Calculated properties

r²SCAN+rVV10 run on AuCs4Cl3 in P4/mmm, tetragonal finished: G-modulus = 12 GPa, tensile modulus = 30 GPa
DFT-r2SCAN run on BaPd2P4 in I4/mmm finished: G-modulus = 37 GPa, tensile modulus = 99 GPa
DFT-r2SCAN run on In3Au2Ca3 in P-62m, hexagonal finished: G-modulus = 23 GPa, tensile modulus = 59 GPa
DFT-PBEsol run on Ti3Si in Cmcm, orthorhombic finished: G-modulus = 56 GPa, tensile modulus = 148 GPa
r²SCAN+rVV10 run on TiK2S3 in C2/c, monoclinic finished: G-modulus = 12.6 GPa, tensile modulus = 33.2 GPa
DFT-r2SCAN run on CaZn2F6 in P-31m finished: G-modulus = 32 GPa, tensile modulus = 84 GPa
DFT-r2SCAN run on AlZn5Ni6 in P2/m, monoclinic finished: G-modulus = 75 GPa, tensile modulus = 196 GPa
DFT-r2SCAN run on SnCo5Fe2 in Pbam, orthorhombic finished: G-modulus = 43 GPa, tensile modulus = 120 GPa